{"formula": "SiO2 on Si0.75Ge0.25(110) strained to Si", "case": "Si dangling bond (backed by three Si, a centre of the Pb family) near the interface, 0.7 Å into the Si0.75Ge0.25 from interface 2, total charge 0, reaction: Si-H → bare Si + H in a nearby bond", "xc": "HSE06 + transition-state theory with a kT/h prefactor", "remark": "one path at one site in one model; this method missed its lab check", "log10 of the zero-point-energy-corrected forward reaction frequency in Hz (s⁻¹) at 125 °C": -21.0, "log10 of the zero-point-energy-corrected forward reaction frequency in Hz (s⁻¹) at 400 °C": -6.9, "decadic logarithm of the ZPVE-corrected rate constant of the reverse reaction in s⁻¹ at 125 °C": 4.6, "decadic logarithm of the ZPVE-corrected rate constant of the reverse reaction in s⁻¹ at 400 °C": 8.2}